formula  symmetry  functional  formation energy [eV per atom]
La4AgZn2Al  #166  r2SCAN  -0.32
La6PdGe2  #189  r2SCAN  -0.66